B3LYP-D4/C-PCM with no outer waters run on [Mn(H2PO4)(H2O)5]²⁺ dissolved in water, octahedral, quintet, ligand bound by 1 phosphoryl O, protonated at phosphoryl O ×2; ligand, in any protonation state: phosphate finished: internuclear distance between the most positively charged H and the O bonded to it = 0.975 Å, ZPE = 429.3 kJ/mol, coordination number of the Mn center = 6
B3LYP-D4/C-PCM with no outer waters run on aqueous [NbO(C2HO4)(C2O4)(H2O)2] complex, distorted pentagonal bipyramidal, singlet, ligand bound by 4 carboxyl O, protonated at carboxyl O; ligand, in any protonation state: oxalate finished: internuclear distance between the most positively charged H and the O bonded to it = 0.981 Å, ZPE = 313.2 kJ/mol, coordination number of the Nb center = 7
B3LYP-D4/C-PCM with no outer waters run on aqueous species Sr(C3H2O4)(OH)(H2O)5⁻, roughly dodecahedral, singlet, ligand bound by 2 carboxyl O; ligand, in any protonation state: malonate finished: internuclear distance between the most positively charged H and the O bonded to it = 0.968 Å, ZPE = 489.8 kJ/mol, coordination number of the Sr center = 8
B3LYP-D4/C-PCM with no outer waters run on aqueous [Cd(C2H3O2)2(H2O)3], distorted octahedral, singlet, ligand bound by 3 carboxyl O; ligand, in any protonation state: acetate finished: internuclear distance between the most positively charged H and the O bonded to it = 0.971 Å, ZPE = 454.1 kJ/mol, coordination number of the Cd center = 6
B3LYP-D4/C-PCM with no outer waters run on aqueous [Ti(C6H5O)(OH)(H2O)4]²⁺, octahedral, singlet, ligand bound by 1 phenolic O; ligand, in any protonation state: phenolate finished: internuclear distance between the most positively charged H and the O bonded to it = 0.973 Å, ZPE = 544.6 kJ/mol, coordination number of the Ti center = 6
B3LYP-D4/C-PCM with no outer waters run on aqueous [Hf(C6H4NO2)(OH)3(H2O)2] complex, capped octahedral, singlet, ligand bound by 1 carboxyl O and 1 ring N; ligand, in any protonation state: picolinate finished: internuclear distance between the most positively charged H and the O bonded to it = 0.971 Å, ZPE = 472.3 kJ/mol, coordination number of the Hf center = 7
B3LYP-D4/C-PCM with no outer waters run on aqueous [Cu(HO2)(H2O2)(O2)(H2O)] complex, square planar, triplet, ligand bound by 2 O and 1 OH, protonated at O ×2 and coordinated O; ligand, in any protonation state: peroxide (remark: a ligand is largely a radical, so the oxidation state is only formal) finished: internuclear distance between the most positively charged H and the O bonded to it = 0.972 Å, ZPE = 198.0 kJ/mol, coordination number of the Cu center = 4